Calculations on Cd4S3Se in P-43m, no. 215 with DFT (LDA) (remark: doubtful: it includes the strain energy of another functional's geometry) yield a ΔH_mix relative to CdS (F-43m) and CdSe (F-43m) of 4.731 meV/atom.